{"compound": "YPdPb", "space_group": "F-43m", "method": "r²SCAN+rVV10", "density [g/cm3]": 9.04, "formation energy with respect to competing phases [meV atom⁻¹]": 45, "cohesive energy per atom [eV/atom]": 4.74, "electronic density of states at the Fermi level N(E_F) [per eV per atom]": 1.00}